| Formula | Symmetry | System | Theory | Remark | Result |
|---|---|---|---|---|---|
| PtAu | Cmmm | (100) surface, 6.9 Å film | r²SCAN | - | density of electronic states g(E) within roughly 0.2 eV on either side of the Fermi level 0.758 states/eV per atom |
| Pd5Zn2Si | Pbam | (100) surface, 8.1 Å film | GGA-PBEsol | - | surface energy per unit area 1.63 J/m² |
| GaZnMgAuCa | C2 | - | r²SCAN | - | volume per atom 20.5 Å^3/atom |
| MnYGe | Pnma | Zn at the Mn position (ZnMn), 1 in 8 | r²SCAN | - | density of electronic states g(E) within roughly 0.4 eV on either side of the Fermi level 0.559 states/eV per atom; near-E_F spin polarization -5.72 %; total spin magnetic moment of the cell 2.756 Bohr magnetons; max. atomic spin moment m_s 3.692 Bohr magnetons |
| stannite Cu2CdSnSe4 | I-42m | Ru substituting for Sn, 1 in 4 | LDA | - | total spin magnetic moment of the cell 0.010 Bohr magnetons; max. atomic spin moment m_s 0.001 Bohr magnetons |
| Rh2PdSn | I4/mmm | - | vdW-DF-cx | - | density of electronic states g(E) within roughly 0.4 eV on either side of the Fermi level 1.122 states/eV per atom |
| La3YBiSb3 | Amm2 | - | GGA-PBEsol | - | density of electronic states g(E) within roughly 0.4 eV on either side of the Fermi level 0.201 states/eV per atom; mixing enthalpy with respect to Cmmm La₃YSb₄ and Cmmm La₃YBi₄ -0.033 meV/atom |
| CaGeO₃ perovskite | Pnma | Sn at the Ge position (SnGe), 1 in 8 | PBEsol+D3(BJ) | doubtful: it includes the strain energy of another functional's geometry | ΔE_sub 0.41 eV |